Calculated properties

Calculations on the reaction Si2Cl6 → SiCl3* + SiCl3* (dissociative adsorption; SiCl3 = trichlorosilyl) on MgO(100) clean surface (1.41 nm² supercell) with transition-state theory on HSE06-D3(BJ)//r2SCAN+rVV10 (remark: r2SCAN+rVV10 missed its lab check on barriers) yield a log10 of the rate constant of crossing the barrier in s⁻¹ (from the start of the path, 100 °C) of 3.6, a log10 of the rate constant of crossing the barrier in s⁻¹ (from the start of the path, 200 °C) of 5.4, a log10 of the rate constant of crossing the barrier in s⁻¹ (from the start of the path, 300 °C) of 6.6 and a log10 of the rate constant of crossing the barrier in s⁻¹ (from the start of the path, 400 °C) of 7.4. With PBEsol on r2SCAN geometries, we obtain for aluminum-site vanadium in ScAl in Pm-3m (chemical potentials bounded by the elemental phases or spontaneous vacancy formation, competing compounds not considered) (remark: not checked against measurements) a solution energy (Sc-rich, V from bulk V) of -0.03 eV and a solution energy (Al-rich, V from bulk V) of 0.90 eV. With optB86b-vdW on r2SCAN geometries, we obtain for vacancy-mediated sodium diffusion in MoC in P-6m2 (replacing molybdenum, with a molybdenum-site vacancy as its partner) (remark: the same calculation in r2SCAN missed its lab check) an activation energy of diffusion at a fixed vacancy concentration of 2.33 eV. With LC-ωPBE, we obtain for a near-interface Si dangling bond with three C back-bonds at Al2O3/4H-SiC(0001) (0.8 Å into the 4H-SiC from interface 1, the Si face, (0001), of 4H-SiC against Al2O3, total charge 0, reaction: Si• + NH3 → Si-NH2 + H) (remark: one path at one site in one model; an end point may not be fully relaxed; the path dips below its start; not checked against measurements) an energy of the initial state relative to the neutral dangling bond alone and NH3 in the gas of 0.33 eV. Calculations on Ta_{Hf}–Y_{Hf} in m-HfO2 (global-minimum configuration found for each charge state) with HSEsol (remark: its two charges lie on unlike sites or axes; not checked against measurements) yield a transition level above valence band (0/-1) of 4.84 eV, a pressure coefficient of the transition level's height above the valence band (0/-1) of 22 meV/GPa and a pressure coefficient of the transition level's depth below the conduction band (0/-1) of -11 meV/GPa. With DFT-r2SCAN, we obtain for an O atom (bonded to 3 In and 1 Zn; 3.75 Å from the defect) at interstitial H (charge +1; as a hydroxyl; nearest metals In at 2.6 Å, In at 2.7 Å, In at 2.7 Å, Zn at 2.9 Å and Ga at 2.9 Å) in amorphous In-Ga-Zn oxide (In:Ga:Zn = 5:1:6) (remark: such values missed their lab check; a learned potential made the glass; includes a lasting rearrangement of the glass) a quadrupole coupling C_Q of ¹⁷O of 2.96 MHz and a field-gradient asymmetry η of 0.63. With PBEsol on r2SCAN geometries, we obtain for a knocked-on aluminum atom in AlSb in F-43m (PKA coordinated by 4 Sb, 144-atom supercell, 0 K, recoil about 3° off [110] and 38° from the direction to a bonded neighbor, impact parameter 0.2 Å with the Al atom 4.4 Å ahead, single trajectory, PKA energy 11.9 eV) (remark: not checked against measurements) an energy stored in the relaxed damage of 2.24 eV. Calculations on the point defect C_{i} in monoclinic Ga2O3 (defect charge +4, concentration 1e20 cm⁻³, carrier-phonon scattering not included) with PBEsol (partly with r2SCAN force constants) + T-matrix and Boltzmann transport (remark: the same calculation in r2SCAN missed its lab check on dopants that give free carriers; the defect's scattering is probably a little low; rough, as a distortion around the defect is nearly unstable) yield a mean phonon-defect scattering rate from the force-constant change alone (1.5 THz) of 110 ns⁻¹, a mean phonon-defect scattering rate from the force-constant change alone (2 THz) of 150 ns⁻¹, a mean phonon-defect scattering rate from the force-constant change alone (3 THz) of 230 ns⁻¹, a mean phonon-defect scattering rate from the force-constant change alone (4 THz) of 190 ns⁻¹ and a mean phonon-defect scattering rate from the force-constant change alone (6 THz) of 220 ns⁻¹. Calculations on rutile TiO2 with 4 Mg for Ti and 8 Sb for Ti in 12 formula units (lowest arrangement found, stress-free, space group P42/mnm) with DFT (LDA) (remark: not checked against measurements) yield a theoretical band gap of 1.50 eV. With rev-vdW-DF2, we obtain for the band of the C-C stretch of CH bonded to two C and Ru (mixed with the bend of CH bonded to two C and Ru; the 2nd highest in wavenumber of 4 such; 5 modes per cell) at the reacting site after the step Ru(EtCp)2 → C14H17Ru* + H* (Ru(EtCp)2 dissociates at a C-H bond of an ethyl's CH3) on Ir(111), with a quarter layer of O in fcc hollows (2×2) (1.0 nm² cell) (remark: not checked against measurements; the product may have lower forms) an infrared intensity (per cell, field normal to the surface) of 1.0 km/mol. Calculations on Mg_{Al}–Zr_{Al} in corundum (Al2O3) (global-minimum configuration found for each charge state) with DFT-HSE06 (remark: not checked against measurements) yield a lowest principal value of the elastic dipole (positive if it expands the crystal) (charge 0) of 20.2 eV, a middle principal value of the elastic dipole (positive if it expands the crystal) (charge 0) of 23.6 eV and a highest principal value of the elastic dipole (positive if it expands the crystal) (charge 0) of 25.7 eV. With LC-ωPBE-D3(BJ)/SMD//B3LYP-D4 with no outer waters, we obtain for the aqueous conversion of [Mn(C3H2O4)2(H2O)2]²⁻ (octahedral, sextet, ligand bound by 4 carboxyl O) to [Mn(C3H2O4)2]²⁻ (tetrahedral, sextet, ligand bound by 4 carboxyl O) (balanced by liquid water; ligand, in any protonation state: malonate) (remark: not checked against measurements) a standard Gibbs energy change at 25 °C of 5.5 kJ/mol. With DFT (LDA), we obtain for Ca-doped polar orthorhombic HfO2 (Pca2₁) with Ca on 6.25% of cation sites and charge-compensating vacancies on 3.12% of O sites ((001) film, εxx = εyy = -2%, single SQS cell (Hf30Ca2O62)) (remark: not checked against measurements) a theoretical band gap (counting any defect levels) of 3.59 eV. With DFT-r2SCAN, we obtain for a Ga atom (bonded to 4 O; 3.52 Å from the defect) at interstitial H (charge -1; as H on metal; nearest metals Zn at 1.6 Å, Zn at 1.7 Å, Ga at 2.8 Å, Ga at 3.3 Å and Zn at 3.4 Å) in amorphous gallium zinc oxide with an atomic Ga:Zn ratio of 1:1 (remark: not checked against measurements; a learned potential made the glass; usually not the lowest form at this charge; includes a lasting rearrangement of the glass; without the cell's charged background, about 0.2 eV higher per unit of positive charge; with the core hole its sign may differ) an initial-state Ga 1s binding-energy shift (relative to its element's mean in the defect-free film) of 0.17 eV and an initial-state Ga 1s binding-energy shift (relative to the same atom without the defect) of -0.05 eV. With DFT-r2SCAN, we obtain for a suspended (010)-oriented film, 1.24 nm in thickness, of TiSi2 in Fddd (shortest axis: a, longest axis: c, atomic layers: 18, termination: Si on both faces (cut 0.72 Å above the next Ti layer), top-face adsorbate: ordered N, coverage: 4.9 atoms/nm², temperature: 300 K, transport direction: [100]) (remark: not checked against measurements; partly reconstructed from the ideal cut) a ballistic conductance per width (Fermi level shifted by -0.2 eV) of 7.65 G₀/nm, a ballistic conductance per width (Fermi level shifted by -0.1 eV) of 7.31 G₀/nm, a ballistic conductance per width (Fermi level shifted by +0.1 eV) of 6.77 G₀/nm and a ballistic conductance per width (Fermi level shifted by +0.2 eV) of 7.05 G₀/nm. Calculations on F-substituted anatase TiO2 (I41/amd) ([F] = 1.8×10²¹ cm⁻³, 3.12% of O sites) (periodically repeated neutral dopants, lattice constants fixed at the undoped r2SCAN values, no SOC) with DFT-r2SCAN (remark: not checked against measurements) yield a shift on doping of the lowest level into which the valence band edge splits of -0.134 eV, a spectral weight of the lowest level into which the valence band edge splits of 22 %, a shift on doping of the second-lowest level into which the valence band edge splits of -0.061 eV and a spectral weight of the second-lowest level into which the valence band edge splits of 67 %.